Calculated properties

a-InGaZnO4 (cooling rate 3 K/ps), O atom (bonded to 2 In and 2 Ga; to 1 In, 2 Ga and 1 Zn without the defect; 2.46 Å from the defect) at interstitial H (charge -1; as H on metal; nearest metals Zn at 1.7 Å, Ga at 1.8 Å, Ga at 3.0 Å, Zn at 3.3 Å and Ga at 3.3 Å) | DFT-r2SCAN (remark: not checked against measurements; a learned potential made the glass; usually not the lowest form at this charge; includes a lasting rearrangement of the glass; without the cell's charged background, about 0.2 eV higher per unit of positive charge; with the core hole its sign may differ) | initial-state chemical shift of the O 1s binding energy from its mean in the defect-free film -0.53 eV | O 1s binding energy shift without final-state effects, relative to the same atom in the absence of the defect -0.50 eV